At the r2SCAN level, Nb2TiWC4 in P3m1, trigonal shows an E_f of -0.18 eV/atom.
According to MS2, Ge4RuP4 in P1, triclinic (remark: doubtful: it includes the strain energy of another functional's geometry) has an E_f of -0.24 eV/atom.
At the r2SCAN level, RuNi4Al5 in P4/mmm shows an E_f of -0.71 eV/atom.
According to rVV10, NbPtS4 in P2/m has an E_f of -0.68 eV/atom.
According to r2SCAN+D3(BJ)-ATM, Ti2NbRuN4 in P-6m2 has an E_f of -1.02 eV/atom.
According to HSE06, LaAg3Al2 in P6/mmm, hexagonal has an E_f of -0.29 eV/atom.
At the LDA level, SnGe12Pb3 in Pm, monoclinic shows an E_f of 0.11 eV/atom.
According to LDA, Hf3Fe2Cu in P4/mmm, tetragonal (remark: doubtful: it includes the strain energy of another functional's geometry) has an E_f of -0.31 eV/atom.
At the MS-B86bl level, ScTi2BiO6 in I4mm (remark: doubtful: it includes the strain energy of another functional's geometry) shows an E_f of -2.44 eV/atom.
At the LDA level, ZrTiSe4 in P2/m (remark: doubtful: it includes the strain energy of another functional's geometry) shows an E_f of -1.21 eV/atom.
According to PET-OMAD-S (machine-learned potential), Ag5Cd4 in I4/mmm, tetragonal has an E_f of -0.07 eV/atom.
According to r2SCAN+D3(BJ)-ATM+SOC, IrCuS4 in P2/m, monoclinic has an E_f of -0.42 eV/atom.
According to HSE06, SrNiPdGeSi in Pma2 has an E_f of -0.64 eV/atom.
At the RPA@r2SCAN level, NaCl3 in R-3m (remark: doubtful: it includes the strain energy of another functional's geometry) shows an E_f of -1.01 eV/atom.
At the PBEsol level, UNiP2 in P4/nmm shows an E_f of -0.82 eV/atom.
According to LDA, NaCaInF6 in P3, trigonal (remark: doubtful: it includes the strain energy of another functional's geometry) has an E_f of -3.25 eV/atom.